{"compound": "Be3CdPo4", "space_group": "No. 121", "method": "a fit to the RPA's screening (on r²SCAN's bands)", "range-separation parameter of the model dielectric function [Å⁻¹]": 1.16}
{"compound": "manganese zinc carbide (Mn10Zn2C5)", "space_group": "No. 12", "method": "r2SCAN", "crystallographic density Dx [g/cc]": 6.59, "energy above the convex hull of competing phases [meV per atom]": 44, "E_coh [eV per atom]": 4.36, "density of states at the Fermi level [per eV per atom]": 0.44}
{"compound": "Li2Cu2SiTe3Se", "space_group": "Cm", "method": "HSE06", "calculated minimum direct band gap [eV]": 0.49}
{"compound": "SrLaAlGeO6", "space_group": "P4/nmm", "method": "r2SCAN", "energy above the convex hull of competing phases [meV per atom]": 22}
{"compound": "alpha-AgSO4", "space_group": "C2/c", "method": "r2SCAN", "magnetic moment per atom [Bohr magnetons per atom]": 0.00}
{"compound": "LaFe2Si2", "space_group": "I4/mmm", "method": "r2SCAN", "crystallographic density Dx [g/cc]": 5.94, "energy above the convex hull of competing phases [meV per atom]": 26, "E_coh [eV per atom]": 5.00, "density of states at the Fermi level [per eV per atom]": 0.53}
{"compound": "ordered Na0.5Li0.5CdAlF6", "space_group": "No. 149", "method": "HSE06", "calculated band gap Eg [eV]": 7.42}
{"compound": "LiLaMgAlN3", "space_group": "No. 12", "method": "HSE06", "average volume per atom [Å^3/atom]": 12.9}